r²SCAN run on SiC (carborundum) in P63mc, hexagonal, substitutional P on the C site at the C-core vacancy-type Frank partial, 4H polytype, b = 1/4[0001], line direction ⟨11-20⟩, fault plane (0001), lowest-energy core found, one defect every 12.3 Å along the line (remark: this method missed its lab check in Si) finished: defect–dislocation interaction energy, attraction counted as positive, Fermi energy 0.57 eV above the valence band edge = 2.39 eV, defect–dislocation interaction energy, attraction counted as positive, Fermi energy 1.74 eV above the valence band edge = 2.39 eV